First-principles data

| crystal | space group | case | method | remark | result |
|---|---|---|---|---|---|
| rhombohedral BaTiO<sub>3</sub> | - | biaxially strained by +2% in the (0001) plane | rigid-ion Morse (force field) | doubtful | energy relative to the unstrained cell 11.47 meV/atom; mean in-plane stress, positive in tension 6.915 GPa |
| BN | Fmm2 | biaxially strained by +1.5% in the (010) plane | GFN1-xTB (tight binding) | - | energy relative to the unstrained cell 13.37 meV/atom; mean in-plane stress, positive in tension 14.85 GPa |
| Ba<sub>3</sub>HfTi<sub>2</sub>O<sub>9</sub> | Cm | (001) plane strained biaxially by -2.25%, remaining dimensions unchanged | PBEsol | - | energy relative to the unstrained cell 18.27 meV/atom; mean in-plane stress, positive in tension -10.33 GPa |
| MgCd<sub>2</sub>Zn<sub>3</sub>Se<sub>6</sub> | P31m | uniaxial strain ε = +1.2% along [1-100] | PBEsol | doubtful: it includes the strain energy of another functional's geometry | energy relative to the unstrained cell -0.618 meV/atom |
| AuCuSn<sub>2</sub> | P-3m1 | biaxially strained by +1% in the (0001) plane | MACE-MPA-0 (machine-learned potential) | - | energy relative to the unstrained cell 1.446 meV/atom; mean in-plane stress, positive in tension 1.062 GPa |
| delafossite CuInO<sub>2</sub> | R-3m | uniaxial strain ε = -3% along [0001] | PBE | - | energy relative to the unstrained cell 9.232 meV/atom; uniaxial stress, positive in tension -6.684 GPa |
| Cd3Ga2SnO8 | Cm | +1.2% biaxial strain in the (001) plane | LDA | - | energy relative to the unstrained cell 2.119 meV/atom; mean in-plane stress, positive in tension 2.366 GPa |
| WMo3Te8 | Imm2 | +2% biaxial strain in the (010) plane | rev-vdW-DF2 | doubtful | energy relative to the unstrained cell 8.959 meV/atom |
| GeSi<sub>7</sub> | I-42m | biaxially strained by -1.5% in the (001) plane | PBE | - | energy relative to the unstrained cell 4.896 meV/atom; mean in-plane stress, positive in tension -2.538 GPa |
| Pt<sub>2</sub>Ni<sub>2</sub>GeSi<sub>3</sub> | Pm | biaxially strained by +2% in the (100) plane | MACE-MPA-0 (machine-learned potential) | - | energy relative to the unstrained cell 6.797 meV/atom; mean in-plane stress, positive in tension 3.746 GPa |
| CdZnO<sub>2</sub> | P3m1 | biaxially strained by +1.5% in the (10-10) plane | PBEsol | - | energy relative to the unstrained cell 2.692 meV/atom; mean in-plane stress, positive in tension 2.185 GPa |
| InScO3 | P63/mmc | -0.5% biaxial strain in the (0001) plane | PBEsol | - | energy relative to the unstrained cell 0.816 meV/atom; mean in-plane stress, positive in tension -1.892 GPa |
| EuSrO2 | P2/m | +1.2% uniaxial strain along [001] | PET-OMat-S (machine-learned potential) | - | energy relative to the unstrained cell 1.040 meV/atom; uniaxial stress, positive in tension 1.662 GPa |
| wurtzite GaN | P6<sub>3</sub>mc | biaxially strained by +3.6% in the (0001) plane | PBE | - | energy relative to the unstrained cell 34.57 meV/atom; mean in-plane stress, positive in tension 12.33 GPa |
| Zn<sub>2</sub>SSe | P3m1 | uniaxial strain ε = +3% along [11-20] | PBE | - | energy relative to the unstrained cell 4.338 meV/atom; uniaxial stress, positive in tension 2.254 GPa |
| Ba<sub>4</sub>CaZr<sub>5</sub>O<sub>15</sub> | Cmmm | +2% strain along the [001] axis, no transverse cell relaxation | rigid-ion Morse (force field) | - | energy relative to the unstrained cell 6.404 meV/atom; uniaxial stress, positive in tension 6.742 GPa |
| hexagonal WSi<sub>2</sub> | P6<sub>2</sub>22 | biaxially strained by +2% in the (11-20) plane | r2SCAN+rVV10 | - | energy relative to the unstrained cell 17.61 meV/atom; mean in-plane stress, positive in tension 10.23 GPa |
| InGaAl2O6 | #146 | under biaxial strain of -1% in the (10-10) plane | PBE | - | energy relative to the unstrained cell 2.395 meV/atom; mean in-plane stress, positive in tension -3.524 GPa |
| Ba<sub>2</sub>TiSnO<sub>6</sub> | P4/mmm | biaxially strained by +1.6% in the (001) plane | PET-MAD-S 1.6+D3(BJ) (machine-learned potential) | - | energy relative to the unstrained cell 7.096 meV/atom; mean in-plane stress, positive in tension 5.153 GPa |
| BeCd4Se2Te3 | Cm | +1% uniaxial strain along [001] | PET-OMAD-S+D3(BJ) (machine-learned potential) | - | energy relative to the unstrained cell 0.231 meV/atom; uniaxial stress, positive in tension 0.284 GPa |
| RbNaH2O2 | Pm | +2% biaxial strain in the (001) plane | SevenNet-0 (machine-learned potential) | - | energy relative to the unstrained cell 1.702 meV/atom; mean in-plane stress, positive in tension 0.772 GPa |
| TaVO5 | P21/m | -1% biaxial strain in the (100) plane | PET-OMAD-S (machine-learned potential) | - | energy relative to the unstrained cell 3.168 meV/atom; mean in-plane stress, positive in tension -4.046 GPa |
| Ga<sub>4</sub>AlP<sub>5</sub> | R3m | applied [11-20]–[1-100] shear of +4.5% | PET-OMat-S+D3(BJ) (machine-learned potential) | - | energy relative to the unstrained cell 7.026 meV/atom; shear stress 2.434 GPa |
| δ-WN | - | +3.6% strain along the [1-100] axis, no transverse cell relaxation | PBE | doubtful | energy relative to the unstrained cell 24.65 meV/atom |